First-principles data

HSE06 hybrid DFT predicts that the (110) surface of magnesium carbide MgC2 (space group P4_2/mnm) (film thickness 13.9 Å) has a specific surface energy of 0.75 J/m2.